First-principles data

B3LYP-D4/C-PCM with no outer waters gives aqueous [Ca(C6H5O2)(H2O)5]⁺ (pentagonal bipyramidal, singlet, ligand bound by 1 phenolic O and 1 phenolic OH, protonated at coordinated phenolic O; ligand, in any protonation state: catecholate) a highest harmonic vibrational frequency of 3859 cm⁻¹.